{"compound": "Hf diffusion in bulk fcc Cu", "method": "RPBE", "remark": "the same calculation in r2SCAN missed its lab check", "substitutional hafnium energy relative to the most stable hafnium state there [eV]": 0.00, "energy difference between the substitutional Hf–vacancy pair on Cu sites and the most stable state of Hf there [eV]": 0.87}
{"compound": "interstitial oxygen near the interface between amorphous SiO2 and the underlying amorphous InGaZnO4", "system": "1.2 Å into the amorphous InGaZnO4 from interface 1, bonded to 1 In + 1 O at charge +2, bonded to 2 Ga + 1 In at charge -2", "method": "HSE06 hybrid DFT", "remark": "one site in one model; the defect moves or rebonds away from this site", "total spin moment in charge state 0 [μB]": 0.00, "closest-neighbor bond length of the O atom, to Ga, charge state 0 [Å]": 1.871, "net atomic charge on the O atom from IAO population analysis, charge state 0 [e]": -0.88}
{"compound": "polar orthorhombic HfO2", "space_group": "Pca2_1", "system": "Al_Hf–Ti_Hf complex, charge 0, spin 1/2, about C1 symmetry, nucleus: O with 1 Ti at 1.84 Å and 2 Hf at 2.23 to 2.37 Å, 2.76 Å from the atom with the most spin", "method": "r²SCAN on HSE06 geometries", "remark": "a lower, rearranged state exists; the electron may be partly the host's own; in a test radical the isotropic part was over 25% off the all-electron value", "Fermi contact hyperfine coupling a_iso of ¹⁷O [MHz]": -9.08, "¹⁷O anisotropic HFCC A_aniso (A∥ = A_iso + 2A_aniso) [MHz]": -6.81}
{"compound": "a-InGaZnO (In:Ga:Zn = 2:3:1)", "system": "Ga atom (bonded to 5 O; 3.95 Å from the defect) (the higher in coupling of 2 such) at an O vacancy holding one H (charge +1; as H on metal; the missing O was bonded to 1 In, 1 Ga and 1 Zn; nearest metals In at 1.7 Å, Zn at 2.1 Å, Ga at 2.4 Å, In at 3.2 Å and In at 3.4 Å)", "method": "r2SCAN meta-GGA", "remark": "such values missed their lab check; a learned potential made the glass; includes a lasting rearrangement of the glass", "⁷¹Ga C_Q [MHz]": 16.8, "EFG asymmetry parameter η": 0.76}